Simulation summary

Task: estimate the r2SCAN+rVV10 result for a metal-ferroelectric-metal stack of (001)-oriented P4mm BaTiO3 and Rh(001) electrodes at zero bias (17 cation planes thick, ending in BaO, fcc Rh strained to fit the film, abrupt single-domain model, at the interface that the polarization points toward) (remark: not checked against measurements).
Answer: areal density of contacts from the film's Ba to the electrode's Rh 31.8 per nm², shortest length of contacts from the film's Ba to the electrode's Rh 3.15 Å and mean length of contacts from the film's Ba to the electrode's Rh 3.96 Å